{"formula": "the reaction Mo((CH3)3CN)2(N(CH3)2)(NH2)* → Mo((CH3)3CN)2(N(CH3)2)* + NH2* on Mo/N-terminated β-Mo2N(001)", "xc": "rev-vdW-DF2", "remark": "the program warned about an electronic state", "TS Mo···N distance (bond cleavage) [Å]": 3.10, "magnitude of the imaginary frequency at the transition state in the rigid-slab approximation [cm-1]": 206, "net Bader charge on the adsorbate in the activated complex [e]": -1.44, "ZPE correction to the forward barrier [eV]": -0.04}